DFT results

AM05 gives CaCdGa3 in #119 a volume of 21 Å³ per atom.